Relaxed structures from a DFT study of N2H4 adsorbed on Ru(10-15) precovered with 8.9 O per nm²

They can include metastable forms and reference structures, such as a clean host or a free molecule. Learned potentials proposed many of the starting structures, and made any amorphous part.

A slab (H4N2O12Ru80), relaxed in rev-vdW-DF2 with the first 40 atoms held:
98
Lattice="12.5651 0 0 -1.1695 10.7792 0 0 0 22.5" pbc="T T F"
Ru 6.883 0.747 6
Ru 6.591 3.442 6
Ru 6.299 6.136 6
Ru 6.006 8.831 6
Ru 0.308 0.034 6.134
Ru 0.016 2.728 6.134
Ru -0.276 5.423 6.134
Ru -0.569 8.118 6.134
Ru 4.544 1.856 6.804
Ru 4.252 4.551 6.804
Ru 3.96 7.246 6.804
Ru 3.667 9.941 6.804
Ru 10.535 1.143 6.937
Ru 10.242 3.838 6.937
Ru 9.95 6.533 6.937
Ru 9.657 9.227 6.937
Ru 2.498 0.271 7.607
Ru 2.205 2.966 7.607
Ru 1.913 5.661 7.607
Ru 1.621 8.355 7.607
Ru 8.196 2.252 7.741
Ru 7.903 4.947 7.741
Ru 7.611 7.642 7.741
Ru 7.318 10.337 7.741
Ru 0.159 1.381 8.411
Ru -0.134 4.075 8.411
Ru -0.426 6.77 8.411
Ru -0.718 9.465 8.411
Ru 6.149 0.667 8.544
Ru 5.857 3.362 8.544
Ru 5.564 6.057 8.544
Ru 5.272 8.752 8.544
Ru 10.385 2.49 9.214
Ru 10.092 5.185 9.214
Ru 9.8 7.88 9.214
Ru 9.508 10.574 9.214
Ru 3.81 1.777 9.348
Ru 3.518 4.471 9.348
Ru 3.225 7.166 9.348
Ru 2.933 9.861 9.348
Ru 8.366 0.9 9.993
Ru 8.072 3.615 10.007
Ru 7.746 6.297 9.986
Ru 7.474 8.988 10
Ru 1.747 0.201 10.105
Ru 1.177 5.582 10.115
Ru 0.899 8.254 10.133
Ru 1.503 2.872 10.164
Ru 5.976 2.031 10.78
Ru 5.672 4.695 10.792
Ru 5.385 7.399 10.827
Ru 5.078 10.088 10.822
Ru 11.933 1.319 10.919
Ru 11.658 3.996 10.945
Ru 11.414 6.686 10.917
Ru 11.114 9.379 10.93
Ru 3.983 0.435 11.631
Ru 3.394 5.824 11.622
Ru 3.084 8.511 11.597
Ru 3.674 3.119 11.664
Ru 9.615 2.4 11.824
Ru 9.396 5.107 11.76
Ru 9.102 7.812 11.816
Ru 8.795 10.519 11.757
Ru 0.74 9.58 12.328
Ru 7.586 0.879 12.432
Ru 1.528 1.529 12.45
Ru 1.345 4.189 12.409
Ru 7.279 3.442 12.517
Ru 6.965 6.175 12.478
Ru 0.97 7.02 12.462
Ru 6.641 8.928 12.499
Ru 11.873 2.683 13.229
Ru 11.619 5.318 13.233
O 8.775 6.348 13.234
Ru 11.338 8.141 13.198
O 8.425 9.17 13.216
Ru 10.989 10.648 13.222
O 2.844 0.235 13.278
Ru 5.319 1.999 13.309
Ru 5.114 4.559 13.304
O 2.294 5.743 13.257
Ru 4.811 7.374 13.385
Ru 4.507 9.987 13.391
O 8.553 2.272 13.618
O 0.481 1.381 14.188
O 0.386 4.09 14.153
O -0.066 6.854 14.211
O 5.301 0.733 14.623
O 4.863 5.805 14.621
O 11.008 9.364 14.643
H 9.663 2.73 14.728
O 4.605 8.67 14.768
H 9.478 4.885 14.868
N 10.599 3.162 14.951
N 10.468 4.614 14.954
H 10.984 2.831 15.843
H 10.862 5.01 15.816

A slab (H4N2O12Ru80), relaxed in rev-vdW-DF2 with the first 40 atoms held:
98
Lattice="12.5651 0 0 -1.1695 10.7792 0 0 0 22.5" pbc="T T F"
Ru 6.883 0.747 6
Ru 6.591 3.442 6
Ru 6.299 6.136 6
Ru 6.006 8.831 6
Ru 0.308 0.034 6.134
Ru 0.016 2.728 6.134
Ru -0.276 5.423 6.134
Ru -0.569 8.118 6.134
Ru 4.544 1.856 6.804
Ru 4.252 4.551 6.804
Ru 3.96 7.246 6.804
Ru 3.667 9.941 6.804
Ru 10.535 1.143 6.937
Ru 10.242 3.838 6.937
Ru 9.95 6.533 6.937
Ru 9.657 9.227 6.937
Ru 2.498 0.271 7.607
Ru 2.205 2.966 7.607
Ru 1.913 5.661 7.607
Ru 1.621 8.355 7.607
Ru 8.196 2.252 7.741
Ru 7.903 4.947 7.741
Ru 7.611 7.642 7.741
Ru 7.318 10.337 7.741
Ru 0.159 1.381 8.411
Ru -0.134 4.075 8.411
Ru -0.426 6.77 8.411
Ru -0.718 9.465 8.411
Ru 6.149 0.667 8.544
Ru 5.857 3.362 8.544
Ru 5.564 6.057 8.544
Ru 5.272 8.752 8.544
Ru 10.385 2.49 9.214
Ru 10.092 5.185 9.214
Ru 9.8 7.88 9.214
Ru 9.508 10.574 9.214
Ru 3.81 1.777 9.348
Ru 3.518 4.471 9.348
Ru 3.225 7.166 9.348
Ru 2.933 9.861 9.348
Ru 8.344 0.905 10.008
Ru 8.049 3.6 10.005
Ru 7.76 6.293 10.007
Ru 7.461 8.989 10.004
Ru 1.781 0.197 10.11
Ru 1.487 2.888 10.121
Ru 1.193 5.584 10.121
Ru 0.904 8.275 10.11
Ru 5.985 2.013 10.801
Ru 5.684 4.706 10.805
Ru 5.393 7.4 10.798
Ru 5.098 10.1 10.8
Ru 11.982 1.288 10.948
Ru 11.675 3.993 10.94
Ru 11.395 6.701 10.949
Ru 11.097 9.383 10.937
Ru 3.928 0.431 11.598
Ru 3.639 3.123 11.593
Ru 3.345 5.814 11.594
Ru 3.051 8.508 11.595
Ru 9.115 7.798 11.841
Ru 8.821 10.505 11.842
Ru 9.693 2.414 11.857
Ru 9.4 5.109 11.857
Ru 1.684 1.542 12.339
Ru 1.405 4.242 12.339
Ru 1.099 6.94 12.339
Ru 0.858 9.636 12.31
Ru 7.487 0.809 12.508
Ru 7.195 3.508 12.513
Ru 6.902 6.205 12.506
Ru 6.581 8.894 12.5
Ru 11.975 2.662 13.171
Ru 11.683 5.359 13.171
Ru 11.403 8.073 13.208
O 8.379 9.087 13.243
Ru 11.115 10.731 13.208
O 9.3 0.999 13.269
O 9.01 3.704 13.255
O 8.712 6.408 13.268
Ru 5.289 1.937 13.354
Ru 4.995 4.633 13.354
Ru 4.701 7.323 13.354
Ru 4.409 10.024 13.354
O -0.041 9.539 14.047
O 0.702 1.458 14.09
O 0.397 4.133 14.068
O 0.121 6.811 14.089
O 5.269 0.572 14.702
O 4.965 3.265 14.697
O 4.677 5.961 14.701
O 4.388 8.656 14.699
H 9.331 8.118 14.964
N 10.26 8.555 15.027
N 10.101 10.014 15.025
H 9.1 10.238 14.951
H 10.747 8.255 15.88
H 10.502 10.415 15.881

A slab (H4N2O12Ru80), relaxed in rev-vdW-DF2 with the first 40 atoms held:
98
Lattice="12.5651 0 0 -1.1695 10.7792 0 0 0 22.5" pbc="T T F"
Ru 6.883 0.747 6
Ru 6.591 3.442 6
Ru 6.299 6.136 6
Ru 6.006 8.831 6
Ru 0.308 0.034 6.134
Ru 0.016 2.728 6.134
Ru -0.276 5.423 6.134
Ru -0.569 8.118 6.134
Ru 4.544 1.856 6.804
Ru 4.252 4.551 6.804
Ru 3.96 7.246 6.804
Ru 3.667 9.941 6.804
Ru 10.535 1.143 6.937
Ru 10.242 3.838 6.937
Ru 9.95 6.533 6.937
Ru 9.657 9.227 6.937
Ru 2.498 0.271 7.607
Ru 2.205 2.966 7.607
Ru 1.913 5.661 7.607
Ru 1.621 8.355 7.607
Ru 8.196 2.252 7.741
Ru 7.903 4.947 7.741
Ru 7.611 7.642 7.741
Ru 7.318 10.337 7.741
Ru 0.159 1.381 8.411
Ru -0.134 4.075 8.411
Ru -0.426 6.77 8.411
Ru -0.718 9.465 8.411
Ru 6.149 0.667 8.544
Ru 5.857 3.362 8.544
Ru 5.564 6.057 8.544
Ru 5.272 8.752 8.544
Ru 10.385 2.49 9.214
Ru 10.092 5.185 9.214
Ru 9.8 7.88 9.214
Ru 9.508 10.574 9.214
Ru 3.81 1.777 9.348
Ru 3.518 4.471 9.348
Ru 3.225 7.166 9.348
Ru 2.933 9.861 9.348
Ru 8.366 0.905 9.998
Ru 8.075 3.614 10.005
Ru 7.75 6.292 9.982
Ru 7.47 8.983 10.003
Ru 1.747 0.207 10.104
Ru 1.494 2.873 10.141
Ru 1.194 5.595 10.148
Ru 0.878 8.258 10.102
Ru 5.98 2.032 10.775
Ru 5.677 4.697 10.79
Ru 5.386 7.41 10.832
Ru 5.075 10.086 10.831
Ru 11.934 1.317 10.92
Ru 11.655 3.992 10.937
Ru 11.402 6.682 10.904
Ru 11.125 9.381 10.95
Ru 3.99 0.456 11.625
Ru 3.357 5.787 11.593
Ru 3.121 8.494 11.643
Ru 3.648 3.152 11.668
Ru 9.622 2.406 11.835
Ru 9.398 5.105 11.766
Ru 9.102 7.803 11.818
Ru 8.795 10.514 11.75
Ru 1.387 4.239 12.347
Ru 7.581 0.888 12.442
Ru 1.545 1.522 12.427
Ru 0.995 6.917 12.441
Ru 0.729 9.612 12.368
Ru 7.28 3.451 12.505
Ru 6.966 6.176 12.473
Ru 6.645 8.929 12.511
Ru 11.897 2.68 13.22
Ru 11.638 5.312 13.198
O 8.773 6.338 13.247
Ru 11.32 8.125 13.222
O 8.429 9.163 13.207
Ru 10.994 10.655 13.228
O 2.877 0.311 13.28
Ru 5.318 2.022 13.305
Ru 5.076 4.574 13.306
O 2.026 8.382 13.309
Ru 4.826 7.334 13.393
Ru 4.55 10.018 13.404
O 8.562 2.291 13.621
O 0.475 4.128 14.086
O 0.502 1.383 14.175
O -0.055 6.821 14.179
O 5.356 0.756 14.627
O 4.775 5.786 14.644
O 10.917 9.355 14.633
H 9.705 2.752 14.718
O 4.718 8.671 14.745
N 10.644 3.172 14.948
H 9.535 4.906 14.895
N 10.524 4.626 14.952
H 11.016 2.835 15.843
H 10.949 5.021 15.799

A slab (H4N2O12Ru80), relaxed in rev-vdW-DF2 with the first 40 atoms held:
98
Lattice="12.5651 0 0 -1.1695 10.7792 0 0 0 22.5" pbc="T T F"
Ru 6.883 0.747 6
Ru 6.591 3.442 6
Ru 6.299 6.136 6
Ru 6.006 8.831 6
Ru 0.308 0.034 6.134
Ru 0.016 2.728 6.134
Ru -0.276 5.423 6.134
Ru -0.569 8.118 6.134
Ru 4.544 1.856 6.804
Ru 4.252 4.551 6.804
Ru 3.96 7.246 6.804
Ru 3.667 9.941 6.804
Ru 10.535 1.143 6.937
Ru 10.242 3.838 6.937
Ru 9.95 6.533 6.937
Ru 9.657 9.227 6.937
Ru 2.498 0.271 7.607
Ru 2.205 2.966 7.607
Ru 1.913 5.661 7.607
Ru 1.621 8.355 7.607
Ru 8.196 2.252 7.741
Ru 7.903 4.947 7.741
Ru 7.611 7.642 7.741
Ru 7.318 10.337 7.741
Ru 0.159 1.381 8.411
Ru -0.134 4.075 8.411
Ru -0.426 6.77 8.411
Ru -0.718 9.465 8.411
Ru 6.149 0.667 8.544
Ru 5.857 3.362 8.544
Ru 5.564 6.057 8.544
Ru 5.272 8.752 8.544
Ru 10.385 2.49 9.214
Ru 10.092 5.185 9.214
Ru 9.8 7.88 9.214
Ru 9.508 10.574 9.214
Ru 3.81 1.777 9.348
Ru 3.518 4.471 9.348
Ru 3.225 7.166 9.348
Ru 2.933 9.861 9.348
Ru 8.363 0.903 10.005
Ru 8.072 3.613 10.005
Ru 7.744 6.294 9.991
Ru 7.464 8.985 10.016
Ru 1.76 0.211 10.106
Ru 1.488 2.88 10.126
Ru 1.193 5.597 10.148
Ru 0.874 8.266 10.097
Ru 5.987 2.014 10.766
Ru 5.677 4.713 10.802
Ru 5.397 7.408 10.827
Ru 5.093 10.088 10.816
Ru 11.951 1.307 10.918
Ru 11.659 3.99 10.943
Ru 11.401 6.676 10.91
Ru 11.11 9.386 10.94
Ru 3.935 0.456 11.604
Ru 3.626 3.125 11.62
Ru 3.362 5.792 11.61
Ru 3.107 8.517 11.648
Ru 9.392 5.097 11.767
Ru 9.099 7.793 11.823
Ru 8.805 10.521 11.755
Ru 9.612 2.397 11.851
Ru 1.408 4.245 12.344
Ru 0.747 9.642 12.306
Ru 1.592 1.476 12.374
Ru 0.994 6.92 12.447
Ru 7.557 0.9 12.465
Ru 7.294 3.449 12.457
Ru 6.942 6.167 12.496
Ru 6.616 8.931 12.529
Ru 11.918 2.662 13.22
Ru 11.628 5.3 13.197
Ru 11.319 8.128 13.217
O 8.422 9.163 13.195
Ru 11.056 10.659 13.209
Ru 5.25 1.944 13.33
O 8.758 6.317 13.251
O 1.979 8.459 13.308
Ru 5.037 4.608 13.364
Ru 4.8 7.299 13.372
Ru 4.478 10.089 13.363
O 8.545 2.3 13.633
O 0.627 1.382 14.127
O 0.483 4.122 14.064
O -0.068 6.81 14.169
O 11.019 9.38 14.634
O 5.251 0.591 14.706
H 9.739 2.714 14.734
O 4.921 3.255 14.697
O 4.819 5.956 14.723
O 4.602 8.685 14.674
H 9.549 4.855 14.928
N 10.678 3.134 14.958
N 10.543 4.588 14.965
H 10.976 4.985 15.808
H 11.046 2.8 15.856

A slab (H4N2O12Ru80), relaxed in rev-vdW-DF2 with the first 40 atoms held:
98
Lattice="12.5651 0 0 -1.1695 10.7792 0 0 0 22.5" pbc="T T F"
Ru 6.883 0.747 6
Ru 6.591 3.442 6
Ru 6.299 6.136 6
Ru 6.006 8.831 6
Ru 0.308 0.034 6.134
Ru 0.016 2.728 6.134
Ru -0.276 5.423 6.134
Ru -0.569 8.118 6.134
Ru 4.544 1.856 6.804
Ru 4.252 4.551 6.804
Ru 3.96 7.246 6.804
Ru 3.667 9.941 6.804
Ru 10.535 1.143 6.937
Ru 10.242 3.838 6.937
Ru 9.95 6.533 6.937
Ru 9.657 9.227 6.937
Ru 2.498 0.271 7.607
Ru 2.205 2.966 7.607
Ru 1.913 5.661 7.607
Ru 1.621 8.355 7.607
Ru 8.196 2.252 7.741
Ru 7.903 4.947 7.741
Ru 7.611 7.642 7.741
Ru 7.318 10.337 7.741
Ru 0.159 1.381 8.411
Ru -0.134 4.075 8.411
Ru -0.426 6.77 8.411
Ru -0.718 9.465 8.411
Ru 6.149 0.667 8.544
Ru 5.857 3.362 8.544
Ru 5.564 6.057 8.544
Ru 5.272 8.752 8.544
Ru 10.385 2.49 9.214
Ru 10.092 5.185 9.214
Ru 9.8 7.88 9.214
Ru 9.508 10.574 9.214
Ru 3.81 1.777 9.348
Ru 3.518 4.471 9.348
Ru 3.225 7.166 9.348
Ru 2.933 9.861 9.348
Ru 8.342 0.905 10.007
Ru 8.047 3.599 10.006
Ru 7.757 6.295 10.005
Ru 7.463 8.988 10.007
Ru 1.78 0.194 10.12
Ru 1.488 2.886 10.118
Ru 1.195 5.583 10.121
Ru 0.903 8.28 10.118
Ru 5.981 2.014 10.803
Ru 5.69 4.705 10.805
Ru 5.394 7.404 10.803
Ru 5.101 10.098 10.802
Ru 11.982 1.284 10.947
Ru 11.676 3.999 10.935
Ru 11.385 6.682 10.935
Ru 11.1 9.398 10.947
Ru 3.926 0.426 11.602
Ru 3.637 3.123 11.594
Ru 3.344 5.816 11.598
Ru 3.051 8.511 11.595
Ru 9.693 2.417 11.846
Ru 9.399 5.108 11.848
Ru 9.108 7.804 11.851
Ru 8.819 10.499 11.851
Ru 1.703 1.55 12.337
Ru 1.407 4.237 12.334
Ru 1.116 6.942 12.334
Ru 0.826 9.63 12.335
Ru 7.477 0.811 12.508
Ru 7.195 3.505 12.514
Ru 6.9 6.204 12.514
Ru 6.604 8.898 12.506
Ru 11.983 2.668 13.157
Ru 11.679 5.358 13.165
O 8.718 6.399 13.249
Ru 11.398 8.047 13.156
Ru 11.093 10.75 13.218
O 9.287 1.011 13.258
O 9.013 3.701 13.254
O 8.413 9.093 13.269
Ru 5.285 1.939 13.354
Ru 4.992 4.633 13.353
Ru 4.7 7.326 13.353
Ru 4.408 10.02 13.355
O 0.726 1.468 14.077
O 0.399 4.138 14.064
O 0.108 6.826 14.061
O -0.153 9.503 14.074
O 5.259 0.571 14.697
O 4.96 3.265 14.695
O 4.666 5.961 14.695
O 4.374 8.655 14.697
H 9.191 10.037 14.876
N 10.034 10.596 15.087
H 10.115 1.477 15.224
H 10.632 10.039 15.711
N 10.795 0.981 15.815
H 11.62 1.578 15.944

A slab (H4N2O12Ru80), relaxed in rev-vdW-DF2 with the first 40 atoms held:
98
Lattice="12.5651 0 0 -1.1695 10.7792 0 0 0 22.5" pbc="T T F"
Ru 6.883 0.747 6
Ru 6.591 3.442 6
Ru 6.299 6.136 6
Ru 6.006 8.831 6
Ru 0.308 0.034 6.134
Ru 0.016 2.728 6.134
Ru -0.276 5.423 6.134
Ru -0.569 8.118 6.134
Ru 4.544 1.856 6.804
Ru 4.252 4.551 6.804
Ru 3.96 7.246 6.804
Ru 3.667 9.941 6.804
Ru 10.535 1.143 6.937
Ru 10.242 3.838 6.937
Ru 9.95 6.533 6.937
Ru 9.657 9.227 6.937
Ru 2.498 0.271 7.607
Ru 2.205 2.966 7.607
Ru 1.913 5.661 7.607
Ru 1.621 8.355 7.607
Ru 8.196 2.252 7.741
Ru 7.903 4.947 7.741
Ru 7.611 7.642 7.741
Ru 7.318 10.337 7.741
Ru 0.159 1.381 8.411
Ru -0.134 4.075 8.411
Ru -0.426 6.77 8.411
Ru -0.718 9.465 8.411
Ru 6.149 0.667 8.544
Ru 5.857 3.362 8.544
Ru 5.564 6.057 8.544
Ru 5.272 8.752 8.544
Ru 10.385 2.49 9.214
Ru 10.092 5.185 9.214
Ru 9.8 7.88 9.214
Ru 9.508 10.574 9.214
Ru 3.81 1.777 9.348
Ru 3.518 4.471 9.348
Ru 3.225 7.166 9.348
Ru 2.933 9.861 9.348
Ru 8.369 0.896 9.994
Ru 8.081 3.612 10.014
Ru 7.745 6.298 9.978
Ru 7.475 8.989 10
Ru 1.744 0.216 10.114
Ru 1.485 2.864 10.133
Ru 1.167 5.595 10.128
Ru 0.88 8.245 10.117
Ru 5.977 2.03 10.779
Ru 5.675 4.697 10.795
Ru 5.37 7.401 10.841
Ru 5.073 10.083 10.833
Ru 11.949 1.315 10.908
Ru 11.669 3.989 10.939
Ru 11.414 6.686 10.916
Ru 11.14 9.388 10.946
Ru 3.986 0.461 11.625
Ru 3.4 5.799 11.639
Ru 3.676 3.12 11.657
Ru 9.377 5.094 11.743
Ru 3.12 8.508 11.663
Ru 9.602 2.405 11.805
Ru 9.104 7.801 11.811
Ru 8.812 10.518 11.756
Ru 1.298 4.17 12.342
Ru 7.595 0.88 12.437
Ru 0.74 9.608 12.364
Ru 1.507 1.59 12.452
Ru 7.293 3.44 12.508
Ru 6.981 6.177 12.466
Ru 0.953 6.94 12.527
Ru 6.659 8.928 12.498
Ru 11.863 2.716 13.172
Ru 11.568 5.268 13.17
O 8.799 6.331 13.239
Ru 11.312 8.165 13.219
O 8.442 9.164 13.208
Ru 11.03 10.657 13.232
O 2.839 0.345 13.265
Ru 5.33 2.006 13.309
Ru 5.126 4.55 13.309
O 2.268 5.586 13.291
O 2.031 8.427 13.345
Ru 4.874 7.352 13.414
Ru 4.565 10.024 13.41
O 8.574 2.285 13.623
O 0.464 1.5 14.204
O -0.164 6.726 14.213
O 5.355 0.753 14.644
O 4.889 5.792 14.638
H 9.737 2.735 14.695
O 11 9.387 14.666
O 4.765 8.689 14.76
N 10.685 3.142 14.935
N 10.582 4.592 14.969
H 9.594 4.888 14.973
H 11.055 2.77 15.819
H 11.059 4.975 15.795

A slab (O12Ru80), relaxed in rev-vdW-DF2 with the first 40 atoms held:
92
Lattice="12.5651 0 0 -1.1695 10.7792 0 0 0 22.5" pbc="T T F"
Ru 6.883 0.747 6
Ru 6.591 3.442 6
Ru 6.299 6.136 6
Ru 6.006 8.831 6
Ru 0.308 0.034 6.134
Ru 0.016 2.728 6.134
Ru -0.276 5.423 6.134
Ru -0.569 8.118 6.134
Ru 4.544 1.856 6.804
Ru 4.252 4.551 6.804
Ru 3.96 7.246 6.804
Ru 3.667 9.941 6.804
Ru 10.535 1.143 6.937
Ru 10.242 3.838 6.937
Ru 9.95 6.533 6.937
Ru 9.657 9.227 6.937
Ru 2.498 0.271 7.607
Ru 2.205 2.966 7.607
Ru 1.913 5.661 7.607
Ru 1.621 8.355 7.607
Ru 8.196 2.252 7.741
Ru 7.903 4.947 7.741
Ru 7.611 7.642 7.741
Ru 7.318 10.337 7.741
Ru 0.159 1.381 8.411
Ru -0.134 4.075 8.411
Ru -0.426 6.77 8.411
Ru -0.718 9.465 8.411
Ru 6.149 0.667 8.544
Ru 5.857 3.362 8.544
Ru 5.564 6.057 8.544
Ru 5.272 8.752 8.544
Ru 10.385 2.49 9.214
Ru 10.092 5.185 9.214
Ru 9.8 7.88 9.214
Ru 9.508 10.574 9.214
Ru 3.81 1.777 9.348
Ru 3.518 4.471 9.348
Ru 3.225 7.166 9.348
Ru 2.933 9.861 9.348
Ru 8.367 0.896 9.995
Ru 8.075 3.614 10.013
Ru 7.744 6.296 9.978
Ru 7.472 8.988 9.999
Ru 1.745 0.218 10.114
Ru 1.486 2.863 10.146
Ru 1.168 5.596 10.131
Ru 0.878 8.244 10.12
Ru 5.982 2.03 10.786
Ru 5.676 4.696 10.795
Ru 5.37 7.401 10.845
Ru 5.07 10.085 10.831
Ru 11.944 1.309 10.898
Ru 11.65 3.982 10.92
Ru 11.406 6.691 10.914
Ru 11.14 9.388 10.947
Ru 3.989 0.461 11.624
Ru 3.4 5.797 11.641
Ru 3.679 3.121 11.66
Ru 9.373 5.098 11.746
Ru 3.119 8.508 11.662
Ru 9.605 2.413 11.806
Ru 9.103 7.802 11.806
Ru 8.811 10.516 11.752
Ru 1.271 4.18 12.345
Ru 0.735 9.61 12.364
Ru 7.614 0.887 12.45
Ru 1.501 1.592 12.462
Ru 7.314 3.436 12.522
Ru 6.99 6.178 12.474
Ru 0.95 6.937 12.534
Ru 6.658 8.932 12.5
Ru 11.833 2.722 13.141
Ru 11.543 5.261 13.15
O 8.815 6.343 13.227
Ru 11.305 8.166 13.223
O 8.442 9.163 13.203
Ru 11.019 10.656 13.232
O 2.829 0.354 13.255
Ru 5.333 2.011 13.312
Ru 5.131 4.549 13.31
O 2.261 5.579 13.29
O 2.022 8.42 13.337
Ru 4.872 7.353 13.414
Ru 4.568 10.037 13.412
O 8.609 2.283 13.592
O 0.399 1.54 14.189
O -0.218 6.676 14.198
O 5.338 0.754 14.637
O 4.883 5.795 14.627
O 4.748 8.693 14.747
O 10.997 9.39 14.659
